DFT results

DFT-r2SCAN gives CoMoF6 (R-3) (remark: not the ground state) a net magnetic moment μ of 0.62 μB/atom.
optB88-vdW predicts that CoCu5 (P4/mmm) (+2.25% uniaxial strain along [001], other dimensions held) has a net magnetic moment μ of 0.27 μB/atom.